## intermetallic Y2Ni15Ir2 [R-3m, rhombohedral], recoil-free γ-ray resonance absorption by iridium-193
r²SCAN results
chemical isomer shift of Ir relative to iridium metal: 0.82 mm/s

## thulium iridium boride (TmIr3B2) [P6/mmm, hexagonal], recoil-free γ-ray resonance absorption by iridium-193
r²SCAN results
chemical isomer shift of Ir relative to iridium metal: 0.02 mm/s

## Ba2IrTaO6 [Fm-3m], 193Ir Mössbauer spectrum
r²SCAN results
chemical isomer shift of Ir relative to iridium metal: -2.25 mm/s
Ir quadrupole splitting: 0.00 mm/s

## rubidium iridium fluoride (Rb2IrF6) [P-3m1, trigonal], recoil-free γ-ray resonance absorption by iridium-193
r²SCAN results
chemical isomer shift of Ir relative to iridium metal: -1.60 mm/s

## rubidium sodium iridium oxide (Rb3NaIr2O9) [P63/mmc, hexagonal], recoil-free γ-ray resonance absorption by iridium-193
r²SCAN results
chemical isomer shift of Ir relative to iridium metal: 1.69 mm/s

## intermetallic RhIrIn4 [P4/mmm, tetragonal], recoil-free γ-ray resonance absorption by iridium-193
r²SCAN results
chemical isomer shift of Ir relative to iridium metal: -1.13 mm/s

## Ce2RhIr [P21/m], 193Ir Mössbauer spectrum
r²SCAN results
chemical isomer shift of Ir relative to iridium metal: 3.01 mm/s

## intermetallic Ti6IrBi [Pm-3, cubic], recoil-free γ-ray resonance absorption by iridium-193
r²SCAN results
chemical isomer shift of Ir relative to iridium metal: 1.58 mm/s

## lithium iridium thallium hydride (LiIrTl2H6) [P-3m1, trigonal], recoil-free γ-ray resonance absorption by iridium-193
r²SCAN results
chemical isomer shift of Ir relative to iridium metal: 0.52 mm/s

## intermetallic CaIrAl2 [Cmcm, orthorhombic], recoil-free γ-ray resonance absorption by iridium-193
r²SCAN results
chemical isomer shift of Ir relative to iridium metal: 1.31 mm/s

## intermetallic TiRhIrGa [F-43m, cubic], recoil-free γ-ray resonance absorption by iridium-193
r²SCAN results
chemical isomer shift of Ir relative to iridium metal: 0.29 mm/s
Ir quadrupole splitting: 0.00 mm/s

## zirconium iridium silicide (Zr2IrSi2) [P4/mbm, tetragonal], recoil-free γ-ray resonance absorption by iridium-193
r²SCAN results
chemical isomer shift of Ir relative to iridium metal: 0.00 mm/s

## lanthanum iridium aluminum silicide (La3IrAl3Si2) [P-62m, hexagonal], recoil-free γ-ray resonance absorption by iridium-193
r²SCAN results
chemical isomer shift of Ir relative to iridium metal: 0.72 mm/s

## intermetallic Ti6IrBi2 [P-62m, hexagonal], recoil-free γ-ray resonance absorption by iridium-193
r²SCAN results
chemical isomer shift of Ir relative to iridium metal: 2.88 mm/s

## intermetallic Fe2IrPd [Pmmm, orthorhombic], recoil-free γ-ray resonance absorption by iridium-193
r²SCAN results
chemical isomer shift of Ir relative to iridium metal: 0.61 mm/s

## Hf3Ir2Sn3 [P-62m], 193Ir Mössbauer spectrum
r²SCAN results
chemical isomer shift of Ir relative to iridium metal: 0.76 mm/s

## Pd2IrSe6 [C2/m], 193Ir Mössbauer spectrum
r2SCAN+rVV10 results
chemical isomer shift of Ir relative to iridium metal: -0.51 mm/s

## Ti8IrSn2 [Immm], 193Ir Mössbauer spectrum
r²SCAN results
chemical isomer shift of Ir relative to iridium metal: 2.56 mm/s

## intermetallic Rh4IrCu [C2/m, monoclinic], recoil-free γ-ray resonance absorption by iridium-193
r²SCAN results
chemical isomer shift of Ir relative to iridium metal: 0.61 mm/s

## calcium iridium germanide (CaIrGe) [P4/nmm, tetragonal], recoil-free γ-ray resonance absorption by iridium-193
r²SCAN results
chemical isomer shift of Ir relative to iridium metal: -0.43 mm/s

## intermetallic Ni2Rh2IrPt2 [C2/m, monoclinic], recoil-free γ-ray resonance absorption by iridium-193
r²SCAN results
chemical isomer shift of Ir relative to iridium metal: 0.49 mm/s

## intermetallic La3IrGa [C2/m, monoclinic], recoil-free γ-ray resonance absorption by iridium-193
r²SCAN results
chemical isomer shift of Ir relative to iridium metal: 2.95 mm/s

## iridium platinum boride (IrPtB) [Fdd2, orthorhombic], recoil-free γ-ray resonance absorption by iridium-193
r²SCAN results
chemical isomer shift of Ir relative to iridium metal: -0.40 mm/s

## IrAuZn2 [Cmmm], 193Ir Mössbauer spectrum
r²SCAN results
chemical isomer shift of Ir relative to iridium metal: -1.15 mm/s